| Formula | Space group | Case | Theory | E_vac − E_VBM [eV] |
|---|---|---|---|---|
| (101)-oriented Zn2GeTe4 surface | I-42m | 10.6 Å slab | HSEsol | 5.74 |